| Compound | Space group | Functional | Result |
|---|---|---|---|
| MnNi2S4 | Imma | DFT (r2SCAN) | net magnetization 0.4 Bohr magnetons per atom |
| C12H15NO4 | P-1 | r²SCAN+rVV10 | electron occupation of the 2p subshell per carbon atom 2.8; C 2p-band center vs. VBM (occupied states) -5.26 eV; electron occupation of the 1s subshell per hydrogen atom 0.6; H 1s-band center vs. VBM (occupied states) -5.33 eV; electron occupation of the 2p subshell per oxygen atom 4.4; O 2p-band center vs. VBM (occupied states) -4.73 eV |